{"formula": "Cs3BP2", "sg": "R-3m", "xc": "HSE06 hybrid DFT", "theoretical least direct gap [eV]": 2.54}
{"formula": "CsAu₃TiS₄", "sg": "#215", "xc": "HSE06 hybrid DFT", "theoretical least direct gap [eV]": 1.99}
{"formula": "Ba2LaNbO6", "sg": "I4/m", "xc": "HSE06 hybrid DFT", "theoretical least direct gap [eV]": 4.71, "density [g/cm³]": 6.24, "energy above competing phases [meV/atom]": 6}
{"formula": "TlI", "sg": "#217", "xc": "HSE06 hybrid DFT", "theoretical least direct gap [eV]": 4.04, "expt.": "TlI (Cmcm): band gap = 2.79 eV"}
{"formula": "Ba₂AsO", "sg": "#87", "xc": "HSE06 hybrid DFT", "theoretical least direct gap [eV]": 1.70}
{"formula": "TlCa₂AsTe₄", "sg": "#8", "xc": "r2SCAN meta-GGA", "theoretical least direct gap [eV]": 1.09}
{"formula": "SiTeS", "sg": "I212121", "xc": "B3LYP", "theoretical least direct gap [eV]": 2.54, "density [g/cm³]": 3.36}
{"formula": "LiCuS", "sg": "#2", "case": "no spin", "xc": "r2SCAN meta-GGA", "theoretical least direct gap [eV]": 1.90}
{"formula": "LiCaRhCl₆", "sg": "#146", "xc": "r2SCAN meta-GGA", "theoretical least direct gap [eV]": 2.28}
{"formula": "CoCr₅O₉", "sg": "#2", "xc": "r2SCANh", "theoretical least direct gap [eV]": 3.18, "density [g/cm³]": 5.45}
{"formula": "TlTaF6", "sg": "R-3m", "xc": "GGA-PBE", "theoretical least direct gap [eV]": 5.70}
{"formula": "RbBi", "sg": "#19", "xc": "HSE06+D3", "theoretical least direct gap [eV]": 0.98, "density [g/cm³]": 5.95, "energy above competing phases [meV/atom]": -20}